Calculated properties

1. Pd4LaAs2(210) slab (space group P42/mnm): DFT (r2SCAN) workfunction 3.79 eV
2. ZrGe2(001) slab (space group Cmcm): DFT (r2SCAN) workfunction 4.24 eV
3. RuNb4(310) slab (space group C2/m): DFT (r2SCAN) workfunction 4.02 eV
4. HfNiAu (space group Pnma), (112) surface, no spin: DFT (r2SCAN) workfunction 4.36 eV
5. Nb2N3(013) slab (space group Pnma): DFT (r2SCAN) workfunction 4.36 eV
6. Ta2Se(001) slab (space group P4/nmm): r2SCAN+D4 workfunction 3.71 eV
7. Au2BaSb2(110) slab (space group P21/m): r2SCAN+rVV10 workfunction 3.69 eV
8. Pt8Zr(211) slab (space group I4/mmm): DFT (r2SCAN) workfunction 4.99 eV
9. Fe3Co4Ge2 (space group P-3m1), (0001) surface: DFT (r2SCAN) workfunction 3.81 eV
10. Zr5Al3N (space group P63/mcm), (21-32) surface: DFT-PBEsol workfunction 3.59 eV
11. A15 Nb3Te(210) slab: r2SCAN+rVV10 workfunction 4.04 eV
12. Zr4SiC2(10-10) slab (space group P63/mmc): DFT (r2SCAN) workfunction 3.20 eV
13. CuReHf2(110) slab (space group Fm-3m): DFT (r2SCAN) workfunction 4.22 eV
14. Y2ScRu (space group Pnma), (001) surface: DFT (r2SCAN) workfunction 2.93 eV
15. Cu3AsSe2S2(30-1) slab (space group C2): DFT (r2SCAN) workfunction 5.45 eV
16. BiIn2Se(103) slab (space group I41/amd): r2SCAN+rVV10 workfunction 4.44 eV